Computed values

Within PET-OMAD-S (machine-learned potential), MoTi2Ge2 (P4/mbm) is found to have a stiffness matrix element C44 of 108.7 GPa, a Hill-averaged Poisson ratio of 0.246, a polycrystalline P-wave velocity of 6.318 km s⁻¹, a polycrystalline transverse sound velocity of 3.668 km s⁻¹ and a Debye temperature ΘD from the average sound velocity of 489.3 K.
SrTlO6Cl (P312) was studied in PBEsol (remark: doubtful), where its relative permittivity εr (electronic contribution, averaged over directions) equals 4.375 and its directionally averaged long-wavelength refractive index equals 2.092.
C5H4Br2OS2 (C2/c) (at 3 GPa) was studied in vdW-DF-cx, where its directionally averaged hole effective mass (harmonic mean) equals 0.802 m_e.
Within r²SCAN, PbPt6Ta (Amm2) (+1% biaxial strain in the (100) plane, other dimensions held) is found to have a mean distance to the closest neighbouring atom of 2.757 angstrom, a smallest first-neighbour distance of platinum of 2.705 angstrom and a longest Pt–neighbour distance in the first coordination sphere of 3.175 angstrom.
Within LDA, KRb2I3Br6 (C2/m) (remark: doubtful: it includes the strain energy of another functional's geometry) is found to have a heat of formation of -1.23 eV per atom.
Within r2SCAN+D3(BJ), Ga2Al2SSe5 (P-3m1) (remark: doubtful) is found to have a c of 18.54 angstrom.
Sn2BiKO6 (R3) was studied in HSE06, where its calculated direct band gap equals 3.863 eV and its median photon energy of the optical transitions equals 8.925 eV.
LaNiSnGe2 (I4mm) was studied in PBEsol, where its volume per atom equals 20.0 Å³ per atom.